Simulation summary

WSnO$_5$ in Pmc2$_1$ (-2% uniaxial strain along [001]) was studied in r²SCAN, where its lattice parameter along the a axis equals 3.436 Å, its unit-cell edge length b equals 11.89 Å, its c-axis lattice parameter equals 5.327 Å, its mass per unit volume equals 5.836 g/cc, its average nearest-neighbor distance ⟨d$_{NN}$⟩ equals 1.845 Å and its shortest O nearest-neighbour distance equals 1.709 Å. Cu$_3$Se$_2$ in P-42$_1$m was studied in r²SCAN, where its lattice parameter along the a axis equals 6.333 Å, its c-axis lattice parameter equals 4.327 Å, its mass per unit volume equals 6.671 g/cc and its average nearest-neighbor distance ⟨d$_{NN}$⟩ equals 2.435 Å. Measurements on Cu3Se2 (P-421m) find a = 6.402, c = 4.276 Å (umangite, tetragonal) and a density of 6.59 g/cm³ (umangite, X-ray density). Within GGA-PBEsol, Al$_2$GaAs$_3$ in Imm2 (-3.6% uniaxial strain along [100]) is found to have a lattice parameter along the a axis of 3.881 Å, a unit-cell edge length b of 12.08 Å, a c-axis lattice parameter of 5.775 Å, a mass per unit volume of 4.275 g/cc, an average nearest-neighbor distance ⟨d$_{NN}$⟩ of 2.437 Å and a shortest Ga nearest-neighbour distance of 2.441 Å. Within rev-vdW-DF2, ordered Sn$_{0.5}$Ge$_{0.5}$O in P4/nmm (+0.8% biaxial strain in the (001) plane) is found to have a lattice parameter along the a axis of 3.759 Å, a c-axis lattice parameter of 9.181 Å, a mass per unit volume of 5.717 g/cc, an average nearest-neighbor distance ⟨d$_{NN}$⟩ of 2.172 Å, a shortest O nearest-neighbour distance of 2.119 Å and a longest center-to-vertex distance in the O coordination polyhedron of 2.226 Å. B$_3$Sb$_2$As in Imm2 was studied in GGA-PBEsol, where its lattice parameter along the a axis equals 3.592 Å, its unit-cell edge length b equals 10.78 Å, its c-axis lattice parameter equals 5.088 Å, its mass per unit volume equals 5.915 g/cc, its average nearest-neighbor distance ⟨d$_{NN}$⟩ equals 2.136 Å and its shortest B nearest-neighbour distance equals 2.066 Å. In6As5N in P31m was studied in r²SCAN, where its lattice parameter along the a axis equals 7.230 Å, its c-axis lattice parameter equals 6.847 Å, its mass per unit volume equals 5.772 g/cc, its average nearest-neighbor distance ⟨d$_{NN}$⟩ equals 2.443 Å, its shortest N nearest-neighbour distance equals 2.194 Å and its longest center-to-vertex distance in the N coordination polyhedron equals 2.217 Å. Within GGA-PBEsol, MoTiGeSi$_3$ in C2 is found to have a lattice parameter along the a axis of 4.709 Å, a unit-cell edge length b of 8.289 Å, a c-axis lattice parameter of 4.882 Å, a mass per unit volume of 5.974 g/cc, an average nearest-neighbor distance ⟨d$_{NN}$⟩ of 2.522 Å and an angle β between the conventional lattice vectors a and c of 118.7 degrees. ordered Zr$_{0.5}$Hf$_{0.5}$O$_2$ in P-4m2 was studied in DFT-LDA, where its lattice parameter along the a axis equals 3.544 Å, its c-axis lattice parameter equals 5.096 Å, its mass per unit volume equals 8.658 g/cc and its average nearest-neighbor distance ⟨d$_{NN}$⟩ equals 2.062 Å. Within PBE+U, NiTl$_2$LiF$_6$ in Fm-3m is found to have a lattice parameter along the a axis of 8.106 Å. AlV$_6$Sb in Pm-3 (+3% biaxial strain in the (111) plane) was studied in GGA-PBE, where its lattice parameter along the a axis equals 4.916 Å, its mass per unit volume equals 6.371 g/cc, its average nearest-neighbor distance ⟨d$_{NN}$⟩ equals 2.466 Å, its shortest Al nearest-neighbour distance equals 2.725 Å, its longest center-to-vertex distance in the Al coordination polyhedron equals 2.733 Å and its out-of-plane strain ε$_⊥$ for the (111) orientation equals -3.804 %. Mg$_{14}$LiSbO$_{16}$ in P4/mmm was studied in GGA-PBEsol, where its lattice parameter along the a axis equals 8.552 Å, its c-axis lattice parameter equals 4.282 Å, its mass per unit volume equals 3.844 g/cc, its average nearest-neighbor distance ⟨d$_{NN}$⟩ equals 2.059 Å, its shortest Sb nearest-neighbour distance equals 2.141 Å and its longest center-to-vertex distance in the Sb coordination polyhedron equals 2.239 Å. SnGaMn$_6$ in P-6m2 (spins ferromagnetic) was studied in GGA-PBEsol, where its lattice parameter along the a axis equals 5.237 Å, its c-axis lattice parameter equals 4.169 Å, its mass per unit volume equals 8.688 g/cc and its average nearest-neighbor distance ⟨d$_{NN}$⟩ equals 2.475 Å. Sr$_2$NaCBr in P4mm was studied in GGA-PBE, where its lattice parameter along the a axis equals 5.481 Å, its c-axis lattice parameter equals 5.121 Å, its mass per unit volume equals 3.132 g/cc, its average nearest-neighbor distance ⟨d$_{NN}$⟩ equals 2.734 Å, its shortest Br nearest-neighbour distance equals 3.236 Å and its longest center-to-vertex distance in the Br coordination polyhedron equals 3.236 Å. Within DFT-LDA, LaSc$_3$B in Pm-3m is found to have a lattice parameter along the a axis of 4.743 Å, a mass per unit volume of 4.428 g/cc and an average nearest-neighbor distance ⟨d$_{NN}$⟩ of 2.568 Å. Within GGA-PBEsol, Al$_3$Ga$_2$InAs$_6$ in Pm is found to have a lattice parameter along the a axis of 7.046 Å, a unit-cell edge length b of 4.065 Å, a c-axis lattice parameter of 9.958 Å, a mass per unit volume of 4.568 g/cc, an average nearest-neighbor distance ⟨d$_{NN}$⟩ of 2.471 Å and an angle β between the conventional lattice vectors a and c of 90.05 degrees. Ni$_3$CoSi$_4$ in R3 (+1.5% biaxial strain in the (0001) plane) was studied in GGA-PBE, where its lattice parameter along the a axis equals 6.456 Å, its c-axis lattice parameter equals 7.622 Å, its mass per unit volume equals 6.290 g/cc, its average nearest-neighbor distance ⟨d$_{NN}$⟩ equals 2.365 Å, its shortest Ni nearest-neighbour distance equals 2.385 Å and its longest center-to-vertex distance in the Ni coordination polyhedron equals 2.808 Å.